crystal & symmetry & functional & formation energy per atom [eV per atom] \\
\hline
trigonal SnRbP & P3m1 & PET-OMat-S (machine-learned potential) & -0.3 \\